Compound	Space group	Theory	Result
MgGa$_{2}$SiO$_{6}$	Aem2	r2SCAN	crystal density 4.77 g/cm³; cohesion energy 5.46 eV per atom
TaC$_{2}$O$_{6}$	P1	r2SCAN+rVV10	crystal density 4.30 g/cm³; signed distance to the hull of all other phases (positive above) 79 meV per atom; cohesion energy 6.49 eV per atom
Y$_{2}$PtBiSb	P$\bar{6}$m2	r2SCAN+D4	crystal density 8.75 g/cm³; signed distance to the hull of all other phases (positive above) 131 meV per atom; N(E$_{F}$) 0.06 per eV per atom
Be$_{6}$SiC$_{4}$	P$\bar{4}$m2	r2SCAN	crystal density 2.66 g/cm³; signed distance to the hull of all other phases (positive above) 33 meV per atom; cohesion energy 5.52 eV per atom
ZnBe$_{2}$Si$_{3}$N$_{6}$	Pm	r2SCAN	crystal density 3.88 g/cm³; signed distance to the hull of all other phases (positive above) 79 meV per atom; cohesion energy 5.49 eV per atom
ZrFeCo$_{4}$Al$_{2}$	I4$_{1}$/amd	r2SCAN	crystal density 7.21 g/cm³; signed distance to the hull of all other phases (positive above) 55 meV per atom; cohesion energy 4.94 eV per atom; N(E$_{F}$) 0.22 per eV per atom
Na$_{4}$CdFe$_{2}$SnO$_{8}$	C2/m	r2SCAN	crystal density 5.09 g/cm³; signed distance to the hull of all other phases (positive above) 69 meV per atom; cohesion energy 4.25 eV per atom
KFeCrV$_{2}$O$_{8}$(OH)	P2$_{1}$/m	r2SCAN	crystal density 3.42 g/cm³; cohesion energy 5.31 eV per atom
WMoN$_{4}$	P$\bar{6}$m2	r2SCAN	crystal density 9.81 g/cm³; cohesion energy 5.84 eV per atom
Al$_{2}$GeSiTe$_{6}$	Cm	r2SCAN+rVV10	crystal density 5.17 g/cm³; signed distance to the hull of all other phases (positive above) 0 meV per atom; cohesion energy 3.45 eV per atom
NaMg$_{4}$	I4/m	r2SCAN	crystal density 1.63 g/cm³; signed distance to the hull of all other phases (positive above) 89 meV per atom; cohesion energy 1.49 eV per atom; N(E$_{F}$) 0.43 per eV per atom
CuAuCrO5	P-1	r2SCAN+U	crystal density 6.10 g/cm³; signed distance to the hull of all other phases (positive above) 48 meV per atom; N(E$_{F}$) 0.15 per eV per atom
VCo$_{3}$Pd$_{2}$	C2/m	r2SCAN	crystal density 9.60 g/cm³; signed distance to the hull of all other phases (positive above) 106 meV per atom; cohesion energy 4.56 eV per atom; N(E$_{F}$) 0.82 per eV per atom
NiBTe$_{3}$	P$\bar{3}$m1	r2SCAN+rVV10	crystal density 6.53 g/cm³; signed distance to the hull of all other phases (positive above) 100 meV per atom; cohesion energy 3.79 eV per atom; N(E$_{F}$) 0.42 per eV per atom
PbCu$_{2}$O$_{4}$	I4$_{1}$/a	r2SCAN	crystal density 8.65 g/cm³; signed distance to the hull of all other phases (positive above) 4 meV per atom
Sr$_{2}$Th$_{4}$H$_{13}$	P4mm	r2SCAN	crystal density 7.39 g/cm³; signed distance to the hull of all other phases (positive above) 52 meV per atom; cohesion energy 3.58 eV per atom; N(E$_{F}$) 0.29 per eV per atom
Mg$_{3}$ScAlN$_{4}$	P2$_{1}$/c	r2SCAN	crystal density 3.16 g/cm³; signed distance to the hull of all other phases (positive above) 40 meV per atom; cohesion energy 4.86 eV per atom
RbCaScS$_{3}$	P2$_{1}$/m	r2SCAN+rVV10	crystal density 3.14 g/cm³; signed distance to the hull of all other phases (positive above) 86 meV per atom; cohesion energy 4.83 eV per atom
Bi$_{4}$IrO$_{9}$	P1	r2SCAN	crystal density 9.39 g/cm³; signed distance to the hull of all other phases (positive above) 52 meV per atom; cohesion energy 4.09 eV per atom
Zr2Mo2Si	P-1	r2SCAN	crystal density 7.43 g/cm³; signed distance to the hull of all other phases (positive above) 100 meV per atom; cohesion energy 5.88 eV per atom; N(E$_{F}$) 0.54 per eV per atom
Sc$_{4}$MgSi$_{2}$	C2/m	r2SCAN	crystal density 2.92 g/cm³; signed distance to the hull of all other phases (positive above) 148 meV per atom; cohesion energy 4.36 eV per atom; N(E$_{F}$) 0.56 per eV per atom
Mn4RhIr	P4/mmm	r2SCAN	crystal density 10.14 g/cm³; signed distance to the hull of all other phases (positive above) 9 meV per atom; cohesion energy 4.64 eV per atom; N(E$_{F}$) 0.16 per eV per atom
BaMn3FeF11	P63	r2SCAN	crystal density 4.23 g/cm³; signed distance to the hull of all other phases (positive above) 24 meV per atom; cohesion energy 4.70 eV per atom
CuCoScF$_{7}$	P$\bar{1}$	r2SCAN+U	crystal density 4.04 g/cm³; signed distance to the hull of all other phases (positive above) 26 meV per atom